Simulation summary

LAK gives HfRuP (P-62m) (remark: not checked against measurements; the lattice has imaginary phonons at 295 K in one or more functionals) a spin-summed Fermi surface area of 18.9 Å⁻², a ⟨vF⟩ of 3.06 ×10⁵ m/s and a density of states at the Fermi level of 0.725 states/(eV atom).

HSE06 hybrid DFT gives Li on Zn's site next to N on O's site in InGaZnO4 (P2/m) (Ga and Zn ordered in rows, charge -1, spin 1/2, on the O site with 2 Ga and 2 Zn at a mean 2.03 Å, about Cs symmetry, nucleus: O with 1 Ga at 2.00 Å and 3 In at 2.19 to 2.21 Å, 2.79 Å from the atom with the most spin, mean of 2 alike) a p contribution to the site's PAW-sphere spin magnetisation of 0.019 electrons.

HSE06 on r2SCAN+rVV10 geometries predicts that Pbcn HfO2 with Si on 3.12% of cation sites and uncompensated O vacancies on 1.56% of O sites (relaxed lattice parameters and positions (zero stress), one Hf31SiO63 SQS, no configurational averaging) (remark: not checked against measurements) has an E_HOMO − E_HOMO(polar Pca2_1 phase), anion-aligned of -1.12 eV and a conduction-band-minimum shift from the polar Pca21 phase's value, anion-aligned of -0.24 eV.

DFT (PBEsol) predicts that O (interstitial) at the CSL interface between MoSi2(110) (tetragonal) and TaN(0001) (WC prototype, N-terminated) (areal solute density 1/0.71 nm⁻², commensurate 4:9 surface cells, θ = 0.1°, ε(TaN) = 2.8%, 2.5%) (remark: the same calculation in r2SCAN missed its lab check; an idealized interface, with no sites tried inside the TaN; the fracture surfaces are metastable) has a solute-induced change in the work of separation per solute atom in the Rice-Wang model, solute on the TaN side after fracture (negative = embrittling) of -0.58 eV.

RPBE//r2SCAN+rVV10 gives the reaction Si2H5* + H* → SiH2* + SiH4(g) (elimination from an adsorbed fragment; the group's SiH3 leaves with the other site's H, and its Si atom bonds to that site) at two bonded surface atoms (Ge-Si2H5 and Ge-H) on otherwise saturated H/Si(110) surface (simulation box cross-sectional area: 1.25 nm2) (remark: not checked against measurements) an energy of the separated products relative to the initial state of 1.17 eV, a reaction energy (to the adsorbed products, before desorption) of 1.27 eV and an E_des of the gas-phase product of -0.10 eV.

HSE06 on r2SCAN+rVV10 geometries predicts that a parallel two-layer stack with GaSe (AbbA) below and SnSe2 (BcA) above (stacking order: bottom → top, anions: uppercase, in-plane lattices: strained to match) (remark: not checked against measurements) has a calculated band gap of 1.2 eV.

r2SCAN-D4/SMD//B3LYP-D4 with no outer waters gives the displacement of H2O from neutral [HfCl4(H2O)2] by Cl⁻ in water to give the [HfCl5(H2O)]⁻ anion (remark: the same calculation in ωB97M-V/SMD missed its lab check; the method's mean absolute error on like measurements is 8.8 log units) a binding constant expressed as log10 K at 25 °C of 7.3.

HSE06 on r2SCAN geometries gives InAs (F-43m) with Zn replacing 3.12% of the In atoms (5.6×10²⁰ cm⁻³) (periodic doping, neutral charge state, lattice vectors held at pristine r2SCAN+rVV10 values, SOC off) (remark: this method missed its lab check) a blue shift of the absorption edge of 0.376 eV, an optical effective mass of holes m*_opt of 0.452 m0 and a plasma energy Ep without background dielectric screening of 1.30 eV.

scalar-relativistic r2SCAN gives a free pair of neutral fluorine and hafnium atoms (lowest-energy state found, with respect to the isolated atoms) (remark: not checked against measurements) an interatomic potential at 0.5 Å of 939.3 eV, an interatomic potential at 0.6 Å of 509.7 eV and an interatomic potential at 0.7 Å of 282.2 eV.

r2SCAN meta-GGA gives an O vacancy (charge +1; the missing O was bonded to 1 Ga and 2 Zn; nearest metals Ga at 1.8 Å, Zn at 2.0 Å, Zn at 2.7 Å, Zn at 2.8 Å and Zn at 2.8 Å) in amorphous Ga-Zn oxide (Ga:Zn = 1:5) (remark: not checked against measurements; a learned potential made the glass; this form is never the stable one in HSE06) a standard deviation of the full EPR spectrum due to In, Ga and H hyperfine splittings of 73.4 mT, a standard deviation of the full EPR spectrum due to In, Ga and H hyperfine splittings excluding the largest-contributing nucleus of 1.0 mT and a normalized participation ratio of the spin density (~150-atom cell) of 0.044.

r2SCAN-D4//ωB97X-D3(BJ) gives the gas-phase dissociative ionization e⁻ + TeH(OSiMe3) → Te(OSiMe3)⁺ + H + 2 e⁻ (remark: not checked against measurements) a thermodynamic threshold energy at 0 K of 10.30 eV.

HSE06 ΔSCF on r2SCAN+rVV10 geometries gives a surface O atom (bonded to 2 Al, and to Hf of the adsorbate; accepting an H bond from O; level with the adsorbate-free surface's top heavy atom) beside the adsorbed product of the step O-H* + Hf(OtBu)4 → O-Hf(OtBu)3* + tBuOH on α-Al2O3 (0001) (hydroxylated, bridging OH: 15.3 nm⁻²) (surface coverage 0.73 nm⁻²) (remark: its lab check passed, but had no case like this; the product may have lower forms) an O 1s BE (vs. E_vac of the adsorbate-free surface, one-point calibration to experiment) of 533.51 eV and a XPS chemical shift of O 1s from the substrate component of -0.65 eV.